formula  system  method  remark  result
amorphous In-Ga-Zn-O (In:Ga:Zn = 1:2:1)  Ga atom (bonded to 4 O; 3.48 Å from the defect) at an O vacancy (charge 0; the missing O was bonded to 1 In and 2 Ga; nearest metals Ga at 1.4 Å, Ga at 1.5 Å, In at 3.3 Å, In at 3.4 Å and Ga at 3.5 Å)  r2SCAN meta-GGA  such values missed their lab check; a learned potential made the glass; includes a lasting rearrangement of the glass  NQCC C_Q for Ga-71 -14.5 MHz; η (EFG) 0.63
Ga2O3 in the amorphous state  Ga atom (bonded to 4 O; to 5 O without the defect; 2.47 Å from the defect) at an O vacancy (charge 0; the missing O was bonded to 4 Ga; nearest metals Ga at 1.2 Å, Ga at 1.7 Å, Ga at 2.2 Å, Ga at 2.5 Å and Ga at 3.5 Å)  HSE06 on r²SCAN geometries  such values missed their lab check; a learned potential made the glass  NQCC C_Q for Ga-71 -23.5 MHz
a-Ga-Zn-O (cation ratio Ga:Zn = 1:1)  Ga atom (bonded to 4 O at 1.86 to 1.90 Å), melt-quench model no. 8, without defects  HSE06 on r²SCAN geometries  such values missed their lab check; a learned potential made the glass  NQCC C_Q for Ga-71 14.1 MHz
a-Ga-Zn-O (cation ratio Ga:Zn = 5:1)  Ga atom (bonded to 4 O; to 5 O without the defect; 3.14 Å from the defect) at interstitial H (charge +1; as a hydroxyl; nearest metals Ga at 2.4 Å, Ga at 2.5 Å, Ga at 2.7 Å, Ga at 3.1 Å and Ga at 3.4 Å)  HSE06 on r²SCAN geometries  such values missed their lab check; a learned potential made the glass; includes a lasting rearrangement of the glass  NQCC C_Q for Ga-71 34.1 MHz
amorphous In-Ga-Zn-O (In:Ga:Zn = 1:4:1)  Ga atom (bonded to 5 O; 3.92 Å from the defect) at an O vacancy (charge 0; the missing O was bonded to 2 Ga; nearest metals Ga at 1.7 Å, Ga at 1.7 Å, Zn at 2.7 Å, Ga at 2.9 Å and Zn at 3.1 Å)  HSE06 on r²SCAN geometries  such values missed their lab check; a learned potential made the glass; the sign means little, as η is near 1  NQCC C_Q for Ga-71 19.2 MHz
amorphous In-Ga oxide (In:Ga = 1:5)  Ga atom (with a share of the trapped electrons; neighbours O at 1.92, 1.93, 1.97 and 2.11 Å; nearest metal Ga at 2.50 Å; 1.78 Å from the defect) at an O vacancy holding one H (charge -1; as H on metal; the missing O was bonded to 3 Ga; nearest metals Ga at 1.8 Å, Ga at 1.8 Å, Ga at 2.0 Å, Ga at 3.3 Å and Ga at 3.6 Å)  HSE06 on r²SCAN geometries  such values missed their lab check; a learned potential made the glass; metals trap two of the electrons, and in HSE06 such forms are almost never as stable as charge +1  NQCC C_Q for Ga-71 23.9 MHz; η (EFG) 0.78